Computed values

Calculations on the reaction Mo(PhEt)2* → Mo(PhEt)* + PhEt* on Mo(110) precovered with 0.6 PhEt per nm² (1.75 nm² cell, PhEt: ethylbenzene) with harmonic transition-state theory on optB88-vdW//rev-vdW-DF2 (remark: the same calculation in rev-vdW-DF2 missed its lab check on clean surfaces' barriers; the path may rise further; any barrier to entering the layer is left out; only an estimate, as no saddle converged; may be too fast, as any rise to the separated fragments isn't counted) yield a log10 of the reaction probability per collision from the gas (300 °C, if the layer doesn't block it) of 0.0. With r²SCAN, we obtain for NbN (Fm-3m) (under a constant hydrostatic tension of 2 GPa, in tension along [111], other stresses relaxed, stress and strain counted from the hydrostatic state) (remark: in r2SCAN the structure is unstable, or nearly so, even before it's strained) a strain enthalpy (at 45% tensile strain) of 1278.4 meV/atom, a strain enthalpy (at 47.5% tensile strain) of 1416.1 meV/atom, a strain enthalpy (at 50% tensile strain) of 1554.7 meV/atom, a strain enthalpy (at 52.5% tensile strain) of 1693.2 meV/atom, a strain enthalpy (at 55% tensile strain) of 1831.1 meV/atom and a strain enthalpy (at 57.5% tensile strain) of 1967.8 meV/atom. Calculations on an In atom (neighbours O at 2.13, 2.15, 2.16 and 2.32 Å; H at 1.75 Å; nearest metal Ga at 3.00 Å; 1.75 Å from the defect) at an O vacancy holding one H (charge -1; as H on metal; the missing O was bonded to 1 In, 1 Ga and 1 Zn; nearest metals Ga at 1.5 Å, Zn at 1.7 Å, In at 2.3 Å, Zn at 3.0 Å and Zn at 3.3 Å) in amorphous InGaZnO<sub>4</sub> with a low mass density of 5.24 g cm⁻³ with r²SCAN (remark: such values missed their lab check, which had only other elements; a learned potential made the glass; it may ionize in a larger cell; metals trap two of the electrons, and in HSE06 such forms are almost never as stable as charge +1) yield a quadrupole coupling C_Q of ¹¹⁵In of -213 MHz and a field-gradient asymmetry η of 0.41. Calculations on the first intermediate in the aqueous cleavage of the Ti-O bond of Ti(OH)3-OSi(OH)3 (a cluster model of a silicate of Ti) by HF with H3O⁺ (3 further explicit waters, etchant at 1 mol/L, its parts already together, a path on which the metal first binds the new group; at this point: with the bond whole and a new group other than water on the metal) with B3LYP-D4/C-PCM yield an angle between the new bond and the bond to the leaving group of 101 degrees.